Calculated properties

GaAs, tungsten at the gallium position (WGa), charge 0, spin 1/2, about D2d symmetry, nucleus: As with 4 Ga at 2.45 to 2.46 Å, 6.17 Å from the atom with the most spin, mean of 4 alike by HSE06 (remark: the ground state is unsure; the isotropic part lacks core polarization; in a test radical the isotropic part was over 25% off the all-electron value) → isotropic part of the ⁷⁵As hyperfine interaction 8.44 MHz, axial hyperfine interaction parameter b for ⁷⁵As (where A∥ = a + 2b) 1.28 MHz